bare (0001) face of ruthenium, reaction HfCp2Cl2 → C10H9Cl2Hf* + H* (by C-H scission; HfCp2Cl2 = dichlorobis(cyclopentadienyl)hafnium) at a full inhibitor layer of (dimethylamino)trimethylsilane (bound by SiMe3(NMe2) → SiC5H14N* + ½ H2; 1.9 per nm²), supercell area of 1.57 nm²
functional: r2SCAN+rVV10
remark: an unconfirmed saddle; the inhibitors move aside, over an unknown barrier
d(C–H) of the reacting pair at the TS: 1.53 angstrom
d(H–Ru) of the reacting pair at the TS: 1.66 angstrom
d(C–Ru) of the reacting pair at the TS: 2.06 angstrom

bare Cu(111), reaction AlMe3 → C3H8Al* + H* (by C-H scission; AlMe3 = trimethylaluminium) at a full inhibitor layer of butanethiol (bound by BuSH → C4H9S* + ½ H2; 6.1 per nm²), less one molecule per cell,, 1.48 nm² cell
functional: r2SCAN+rVV10
remark: an unconfirmed saddle
d(C–H) of the reacting pair at the TS: 1.59 angstrom
d(H–Cu) of the reacting pair at the TS: 1.73 angstrom
d(C–Cu) of the reacting pair at the TS: 2.30 angstrom

bare (110) face of tungsten, reaction HfCp(NMe2)3 → C11H22HfN3* + H* (by C-H scission; HfCp(NMe2)3 = (cyclopentadienyl)tris(dimethylamido)hafnium) at a full inhibitor layer of C6H6 (bound by C6H6 → C6H5* + ½ H2; 2.7 per nm²), supercell area of 1.48 nm²
functional: r2SCAN+rVV10
d(C–H) of the reacting pair at the TS: 1.95 angstrom
d(H–W) of the reacting pair at the TS: 1.87 angstrom
d(C–W) of the reacting pair at the TS: 3.75 angstrom

bare Mo(110), reaction Mo(PhEt)2 → C16H19Mo* + H* (by C-H scission; Mo(PhEt)2 = bis(ethylbenzene)molybdenum) at a full inhibitor layer of ethanol (bound by EtOH → C2H5O* + ½ H2; 5.9 per nm²), less one molecule per cell,, 1.54 nm² cell
functional: r2SCAN+rVV10
remark: an unconfirmed saddle; the inhibitors move aside, over an unknown barrier; the reference layer relaxed to a lower form
d(C–H) of the reacting pair at the TS: 1.43 angstrom
d(H–Mo) of the reacting pair at the TS: 2.05 angstrom
d(C–Mo) of the reacting pair at the TS: 2.53 angstrom